A dilute Se solute in CoGaGe2 in #63 was studied in DFT (r2SCAN), where its solution enthalpy ΔH_sol of selenium equals 0.67 eV, its enthalpy of dissolution per Se atom at saturation equals 1.85 eV and its misfit volume of Se equals 6.3 Å^3.